Computed values

U5O13 (space group P2/m); r2SCAN+rVV10; density: 6.72 g/cm³; energy above competing phases: 111 meV/atom; cohesive energy: 7.09 eV/atom; vs expt.: U5O13 (orthorhombic): density 8.38 g/cm³
Tl2BiSbTe4 (space group R-3m); HSE06 hybrid DFT; computed least direct gap: 0.52 eV
RbBeTiF7 (space group P3); r2SCAN+U; density: 3.06 g/cm³; energy above competing phases: 33 meV/atom
Y2SnSe5 (space group C2/m); r2SCAN+rVV10; net moment: 0.0 μB/atom
KInBi2 (space group I4/mmm); DFT-LDA; volume: 31 Å³/atom
Cs2CoI4 (space group Pnma); r2SCAN+rVV10; volume: 44 Å³/atom
SmGaGe (space group I41md); r2SCAN meta-GGA; energy of formation: -0.8 eV/atom
Na2MnN2 (space group Ibam); r2SCAN meta-GGA; net moment: 0.0 μB/atom
BaNi6Sb2 (space group Cmcm); r2SCAN meta-GGA; computed band gap: 0.0 eV
diiron trioxide (Fe2O3) (space group C2); r2SCAN+U; largest atomic moment: 3.93 μB; magnetisation: 0.00 T; lead of parallel spins over the best other order: -260 meV per magnetic atom; vs expt.: Fe2O3 (α, corundum, R-3c): ordered moment 5 μB (for Fe, approximate, neutron diffraction); Fe2O3 (γ (maghemite)): saturation magnetisation 0.524 T
Sr2FeSbO6 (space group C2/m); r2SCAN+U; density: 5.97 g/cm³; energy above competing phases: -41 meV/atom
YOsB2 (space group Pnma); DFT (PBE); energy of formation: -0.6 eV/atom